First-principles data

When interstitial C near the SiO2/4H-SiC interfaces on both polar faces (model 3) (3.6 Å into the 4H-SiC from interface 2, the C face, (000-1), of 4H-SiC against SiO2, bonded to 1 C + 3 Si at charge +2, bonded to 1 C + 3 Si at charge -2) is calculated with r²SCAN (remark: one site in one model; includes a wider rearrangement of the stack; not converged with the cell's size; its depth differs with its charge; the same calculation in HSE06 missed its lab check), the ε(-1/-2) − E_VBM, 4H-SiC is 2.10 eV.